Calculated properties

Calculations on FeIr5 (Cmmm) with r2SCAN meta-GGA yield a magnetization M of 0.00 μB/atom.
Calculations on CaCdTi2O6 (R3) with r2SCAN meta-GGA yield a G-modulus of 63 GPa and a Young's modulus of 167 GPa.
With r2SCAN meta-GGA, we obtain for the (010) Er5Pd2Sc2Te2 surface (Imm2, No. 44) an E_vac − EF of 3.53 eV.
With r2SCAN meta-GGA, we obtain for O4PaY (I4_1/amd, No. 141) a volumetric mass density of 8.26 g/cm³ and an atomization energy per atom of 7.66 eV per atom.
With r2SCAN meta-GGA, we obtain for Si16Ti15W (Cm, No. 8) a heat of formation of -0.75 eV per atom.
With r²SCAN+rVV10, we obtain for Ba4S5Sn (I4/m, No. 87) a heat of formation of -2.02 eV per atom.
With r²SCAN+rVV10, we obtain for a neutral missing Se atom (v_Se) in chalcopyrite AgAlSe2 a M_tot(with vacancy) − M_tot(pristine) of 0.00 Bohr magnetons.
With RPBE, we obtain for the (110) Gd2Hg surface (I4/mmm, No. 139) a DFT-RPBE adsorption energy Ead of molecularly adsorbed NH3 of -0.59 eV.
Calculations on wurtzite-stannite CdCu2S4Si with r2SCAN meta-GGA yield a minimum site-exchange energy of two unlike atoms of 0.43 eV.
With r2SCAN meta-GGA, we obtain for AlIr7 (Fm-3m, No. 225) a minimum site-exchange energy of two unlike atoms of 0.73 eV.
Calculations on the (114) surface of CoCd4In7Sn4As16 (I-4) with r²SCAN+rVV10 yield a surface energy σ of 0.71 J m⁻².
Calculations on As2GeHf3Os3 (P-62m, No. 189) with r2SCAN meta-GGA yield a magnetization M of 0.00 μB/atom.
With r2SCAN meta-GGA, we obtain for the (111) Cu3Au-type Pt3Ti surface a surface energy σ of 1.84 J m⁻².
With r2SCAN meta-GGA, we obtain for Rh2Ru3 (P2_1/m, No. 11) a G-modulus of 195 GPa and a Young's modulus of 485 GPa.
Calculations on the (211) AsCa2NZn surface (P4/mmm, No. 123) with r²SCAN+rVV10 yield an E_vac − EF of 3.05 eV.
With r²SCAN, against HSE06's band edges, we obtain for interstitial Ag in BaSi4O9 (P321) a donor depth below Ec of 1.22 eV, a defect acceptor level above the valence band edge of 5.23 eV and a min(ET − EV, EC − ET) for the deepest defect level of 1.22 eV.